Calculated properties

With HSE, we obtain for Se_N (5-fold site) in Rb₂N₃I (P4/mbm) (sublattice concentration 1/12) a substitution energy of 1.7 eV.